Computed values

NaSr2CuTi2Ta2O12 in P4_2/n was studied in r2SCAN, where its K0 equals 174 GPa.

Ti2Ir5Ga in P4/mmm was studied in r2SCAN, where its K0 equals 282 GPa.